r2SCAN meta-GGA gives an O atom (bonded to 1 In and 2 Ga; 3.23 Å from the defect) at interstitial H (charge -1; as a hydroxyl; nearest metals Ga at 2.6 Å, Ga at 2.6 Å, Ga at 2.8 Å, Ga at 2.8 Å and In at 3.0 Å) in amorphous In-Ga mixed oxide with a molar In-to-Ga ratio of 1:5 (remark: such values missed their lab check; a learned potential made the glass; the structure isn't a minimum in HSE06; metals trap two of the electrons, and in HSE06 such forms are almost never as stable as charge +1; includes a lasting rearrangement of the glass) a C_Q(¹⁷O) of 2.04 MHz and an asymmetry parameter η of the electric field gradient tensor of 0.05. PBEsol on HSE06 geometries gives the vacancy-strontium pair (VO–SrLa) in hexagonal lanthana (P$\bar{3}$m1) (charge 0, spin 1/2, on the O site with 6 La at a mean 2.73 Å, about Cs symmetry, nucleus: La with 6 O at 2.30 to 2.76 Å, 3.93 Å from the atom with the most spin, mean of 2 alike) an atomic spin population (Voronoi partitioning) of 0.129 electrons. r2SCAN+rVV10 predicts that an F atom (bonded to C; F-C 1.34 Å; one of 3 alike) of intact adsorbed hexafluoroacetylacetone (enol) on hydroxylated monoclinic HfO2(001), with 7.6 bridging OH per nm² (coverage 0.95 per nm²) (remark: at best metastable, as a reacted form is lower) has a vertical distance above the highest heavy atom of the adsorbate-free surface of 3.8 Å. LAK on r2SCAN geometries gives α-Ga$_{2}$O$_{3}$ (R-3c) doped with Sn on 3.12% of the Ga sites (1.3×10²¹ cm⁻³) (periodically doped with neutral impurities, r2SCAN cell parameters from before doping, excluding SOC) (remark: the same calculation in HSE06 missed its lab check) a m$_{opt}$,∥c (undoped host, RBA, matched electron concentration) of 0.455 mₑ and an optical effective mass perpendicular to the c axis (undoped host, rigid bands, same electron concentration) of 0.430 mₑ. LAK on r2SCAN geometries predicts that an O atom (bonded to 2 In and 1 Zn; to 2 In and 2 Zn without the defect; 1.61 Å from the defect) at interstitial H (charge +1; as a hydroxyl; nearest metals Zn at 2.3 Å, In at 2.7 Å, Zn at 2.8 Å, In at 2.9 Å and Zn at 3.0 Å) in amorphous In-Zn oxide (In:Zn = 1:2) (remark: such values missed their lab check; a learned potential made the glass; includes a lasting rearrangement of the glass) has a C_Q(¹⁷O) of 3.21 MHz. ωB97X-D3(BJ) predicts that the formation of RhF$_{5}$ and GeH$_{3}$F from RhF$_{6}$ and GeH$_{3}$ via gas-phase abstraction has a molar reaction entropy Δ$_{r}$S at T = 298 K and p = 1 bar of 27.8 J/(mol K) and a change in zero-point energy on reaction of 5.5 kJ/mol. r2SCAN meta-GGA gives an extra Ir atom in amorphous Sc2O3 (charge 0, mean over cells) (remark: a learned potential made the glass) a Bader charge of Ir at the highest-energy point of the migration path of 0.03 e, a net spin moment at the transition state of migration of 1 μB, a first-neighbor distance of Ir at the saddle point for migration of 2.02 Å and a distortion energy of the amorphous matrix at the saddle point for migration of 1.75 eV. r2SCAN+rVV10//rev-vdW-DF2 predicts that N$_{2}$H$_{4}$* → 2 NH$_{2}$* on Cp-precovered Rh(211) (1.7 Cp/nm²) (cell cross-section 1.78 nm^2) (remark: the same calculation in rev-vdW-DF2 missed its lab check on clean surfaces' barriers; the search may have missed a lower arrangement of the layer; the slab's lower magnetic state isn't used; the clean surface's cell may differ in width) has a ΔΔE_TS (covered − clean, each vs. gas phase) of 0.29 eV. r2SCAN+rVV10 on rev-vdW-DF2 geometries gives an ordered monolayer of the phosphonic acid C11H23O3P (R-PO(OH)2 → RPO3H* + H*, R = undec-10-enyl, H* on a surface anion) on unpassivated (110) face of rutile-structured TiO$_{2}$ (grafting density 2.61 molecules/nm², 1 per simulation cell) (remark: this kind of calculation missed its lab check; sensitive to the slab's thickness; such changes were mostly too negative) a work function change upon coating (vacuum level shift, no band bending) of -1.02 eV. PBEsol + defect scattering theory gives the vacancy-carbon pair (V$_{Li}$–C$_{i}$) in cubic Al$_{3}$Li (Pm$\bar{3}$m) (remark: not checked against measurements; probably only metastable against splitting into two defects) a specific residual resistivity (dilute limit) of 10.3 μΩ cm per at.%. HSE06 hybrid DFT gives the phosphorus-phosphorus pair (PSi–PSi) in hafnon (hafnium silicate) (charge -1, spin 1/2, about C1 symmetry, nucleus: O with 1 P at 1.72 Å and 2 Hf at 2.11 to 2.12 Å, 1.72 Å from the atom with the most spin, the higher in isotropic coupling's size of 2 such) (remark: this charge is never the stable one) a N$_{p}$↑ − N$_{p}$↓ in the atom's PAW sphere of 0.078 electrons. r2SCAN meta-GGA predicts that palladium at the magnesium position (PdMg) in rock-salt magnesium oxide (q = +2) has a ⟨q$_{Bader}$⟩ over 6 O atoms at 2.0 Å from the defect centre of -1.37 e and a ⟨q$_{Bader}$⟩ over 9 Mg atoms at 3.0 Å from the defect centre of 1.67 e. HSE06 on r2SCAN+rVV10 geometries gives Sc-doped monoclinic HfO$_{2}$ (P21/c) with Sc on 6.25% of cation sites and charge-compensating vacancies on 1.56% of O sites (in-plane lattice fixed to the polar phase's (111) plane at +2% biaxial strain, most stable orientation of this phase, one Hf$_{30}$Sc$_{2}$O$_{63}$ special quasirandom structure) (remark: not checked against measurements) a ΔE relative to the polar Pca2_1 film of -1.4 meV per formula unit. r2SCAN meta-GGA gives the titanium-calcium pair (TiGa–CaGa) in monoclinic gallium(III) oxide (q = 0, 6-fold coordinated Ga site, host Ga–O bond lengths 1.94–2.07 Å) (remark: such values missed their lab check, which had only other elements) a Ga 2p binding energy shift from the defect-free crystal in the initial-state approximation, for one atom 4.1 Å from the defect centre (lower value of 2 site types at this distance) of -0.13 eV, a Ga 2p BE(defective) − BE(pristine), initial state only, single atom, higher-valued of 2 kinds of site at 4.1 Å from the defect centre of 0.07 eV, a Ga 2p binding energy shift from the defect-free crystal in the initial-state approximation, for one atom 4.6 Å from the defect centre (lower value of 2 site types at this distance) of -0.25 eV and a Ga 2p BE(defective) − BE(pristine), initial state only, single atom, higher-valued of 2 kinds of site at 4.6 Å from the defect centre of 0.11 eV. r2SCAN+rVV10 on r2SCAN geometries predicts that interstitial Co in amorphous GeS$_{2}$ (cell average, taking the minimum-energy configuration from each cell) (remark: not checked against measurements; a learned potential made the glass; the guest binds to a flaw of the glass in some cells; charge or spin leaves the guest in some cells; inside a band) has a (3+/2+) CTL above the VBM of -0.81 eV and a (2+/+) CTL above the VBM of -0.26 eV. DD-PBE0 on HSE06 geometries predicts that mercury at the silicon position (HgSi) in beta-silicon nitride (charge 0, spin 1, about Cs symmetry, nucleus: Si with 4 N at 1.72 to 1.73 Å, 1.73 Å from the atom with the most spin) (remark: the isotropic part lacks core polarization) has a Si-29 contact hyperfine constant of 13.6 MHz and an anisotropic part b of the silicon-29 hyperfine interaction (where A∥ = a + 2b) of -0.23 MHz.